First-principles data

Within PET-OMat-S (machine-learned potential), tetragonal KGdRu₂S₆ (space group P4/mmm, #123) (remark: without LO-TO splitting) is found to have a highest phonon wavenumber at q = 0 (without LO–TO splitting) of 596 cm^-1.